Computed values

Compound	System	Theory	Remark	net areal density of Nb atoms added per cycle at 300 °C [atoms/nm²]	net areal density of Si atoms added per cycle at 300 °C [atoms/nm²]
thermal ALD of NbSi2 on Si-terminated NbSi2(10-12) from NbI5, then SiH3CH3	doses: 10 Pa for 2 s then 100 Pa for 10 s, with 5 s purges	a mean-field microkinetic model on optB88-vdW//rev-vdW-DF2 (worse than guessing on published processes)	this model missed its lab check; some by-products' volatility is assumed; saturation is unsure, as dense layers rebuild the surface; etching; that may be false, as this functional puts deposition too far uphill; the amount may depend on the film's assumed reach	-5.0	-10